DFT results

clean W(110) surface, reaction MoOF4 → MoOF3* + F* at a full inhibitor layer of acetic acid (bound by AcOH → C2H3O2* + ½ H2; 7.4 per nm²), lateral cell area: 1.48 nm² by r2SCAN+rVV10 (remark: an unconfirmed saddle; its electronic state is in doubt; the inhibitors move aside, over an unknown barrier) => partial charge of the reacting W atom at the transition state from Bader analysis 0.39 e, partial charge of the reacting Mo atom at the transition state from Bader analysis 2.71 e, partial charge of the reacting F atom at the transition state from Bader analysis -0.73 e